Simulation summary

r²SCAN+rVV10 predicts that AuAs (P212121) has a computed energy gap of 0.00 eV.